| Formula | System | Functional | Remark | Core-level Ga 2p binding-energy shift (relative to its element's mean in the defect-free film) [eV] |
|---|---|---|---|---|
| amorphous In-Ga oxide (In:Ga = 1:2) | Ga atom (with a share of the trapped electrons; neighbours O at 1.87, 1.92 and 1.95 Å; nearest metal Ga at 2.49 Å; 3.81 Å from the defect) at interstitial H (charge -1; as a hydroxyl; nearest metals Ga at 2.4 Å, In at 2.6 Å, Ga at 2.7 Å, Ga at 2.8 Å and Ga at 3.1 Å) | HSE06 ΔSCF on r2SCAN geometries | not checked against measurements; a learned potential made the glass; metals trap two of the electrons, and in HSE06 such forms are almost never as stable as charge +1; includes a lasting rearrangement of the glass; without the cell's charged background, about 0.2 eV higher per unit of positive charge | -0.49 |